Computed values

[DFT (PBE)] HfMoN₂(112̄0) slab (P6̄m2), 9.0-Å-thick slab: mean distance to the nearest neighbour = 2.113 Å, distance between the film's outermost nuclei = 7.612 Å, shortest distance between two atoms = 2.039 Å
[DFT (PBE)] double perovskite LiLa₂RuO₆(010) slab, 8.7-Å-thick slab (remark: not the ground state): mean distance to the nearest neighbour = 2.019 Å, distance between the film's outermost nuclei = 7.760 Å, shortest distance between two atoms = 1.868 Å
[DFT (PBE)] Sr₃CrN₃(0001) slab (P6₃/m), 13.1-Å-thick slab (remark: doubtful): mean distance to the nearest neighbour = 2.119 Å, distance between the film's outermost nuclei = 10.46 Å, shortest distance between two atoms = 1.725 Å
[DFT (PBE)] Cd, (001) thin film, thickness of about 11 Å, with substitution of the outermost Cd by Mn: mean distance to the nearest neighbour = 2.899 Å, height between the outermost atoms = 7.761 Å, distance from a replaced site to the nearest atom of the rest of the film = 2.844 Å
[DFT (PBEsol)] HfOTe(112̄0) slab (P3m1), 7.1-Å-thick slab: mean distance to the nearest neighbour = 2.212 Å, distance between the film's outermost nuclei = 7.460 Å, shortest distance between two atoms = 1.906 Å
[DFT (PBEsol)] NaAsF₆(001) slab (Fm3̄m), 8.1-Å-thick slab: mean distance to the nearest neighbour = 1.823 Å, distance between the film's outermost nuclei = 7.835 Å, shortest distance between two atoms = 1.729 Å
[DFT (PBEsol)] ordered TiGe₀.₅Si₁.₅(100) slab (C2), 6.3-Å-thick slab: mean distance to the nearest neighbour = 2.537 Å, distance between the film's outermost nuclei = 4.425 Å, shortest distance between two atoms = 2.502 Å
[DFT (PBEsol)] MgPbO₃(112̄0) slab (R3c), 10.8-Å-thick slab: mean distance to the nearest neighbour = 2.059 Å, distance between the film's outermost nuclei = 9.796 Å, shortest distance between two atoms = 2.009 Å